{"formula": "cubic Bi6Sr4O19", "sg": "#197", "xc": "r2SCAN+SOC", "remark": "The undoped crystal's own electrons and holes change the coefficient by 10 μV/K or more up to 10¹⁹ per cm³ at 600 K and up to 10²⁰ at 900 K, and the second set's often at heavier doping and lower temperature too. Those values, of which some even have their sign reversed, hang on the gap, and on giving electrons and holes the same relaxation time. r2SCAN usually makes a gap too narrow. HSE06 gives these bands a gap of 1.57 eV; The holes are so heavy that they may hop rather than move in bands, which the calculation assumes", "intrinsic conductivity per unit relaxation time (σ/τ) at T = 600 K [×10¹⁸ per Ω m s]": 0.018, "intrinsic conductivity per unit relaxation time (σ/τ) at T = 900 K [×10¹⁸ per Ω m s]": 0.28}